Q: What does r2SCAN meta-GGA give for the (0001) surface of D019 Ti3Ga (space group P63/mmc) (16.1 Å film)?
A: The electron work function is 4.1 eV.

Task: estimate the DFT (PBEsol) result for monoclinic Ge1 Si3 Sn2 (space group Cm) (remark: doubtful: it includes the strain energy of another functional's geometry).
Answer: formation energy 0.1 eV/atom

Task: estimate the DFT (PBE) result for the rhombohedral Al1 Cd1 In1 O4(11-20) surface (space group R3m) (5.0 Å slab).
Answer: electron affinity (EA) 4.7 eV

Q: What does r2SCAN meta-GGA give for triclinic Cd6 Hg2 Mg1 Se10 Zn1 (space group P1)?
A: The formation energy is -0.7 eV/atom.

Task: estimate the DFT (PBE) result for substitutional lead on the aluminum site in tetragonal MnAl<sub>2</sub>O<sub>4</sub> (manganese aluminate) (space group I4<sub>1</sub>/amd) (1 of 8 replaced).
Answer: c 8.386 Å, average nearest-neighbor distance at the 6-coordinate dopant site 2.305 Å and per-atom volume change ΔV/V<sub>0</sub> 5.827 %

Task: estimate the PBE+D3(BJ) result for a sheet of β-GaSe (space group P63/mmc) (1 layer).
Answer: formation energy -0.5 eV/atom

Task: estimate the DFT-LDA result for the trigonal Co1 Sc1 Se1 Te1(11-20) surface (space group P3m1) (7.4 Å slab).
Answer: calculated bandgap 0.0 eV

Task: estimate the DFT (PBEsol) result for the orthorhombic Br1 In2 P1(100) surface (space group Pmn2<sub>1</sub>) (8.3 Å slab).
Answer: average nearest-neighbour interatomic distance 2.608 Å, slab thickness between the outermost nuclei 7.302 Å and smallest interatomic separation 2.436 Å